r2SCAN+rVV10 run on tetragonal CdGeIn₂N₄ (P-42m, No. 111) finished: V/N = 14 Å³/atom
r²SCAN run on TiPd2Zn (Fm-3m) finished: V/N = 15 Å³/atom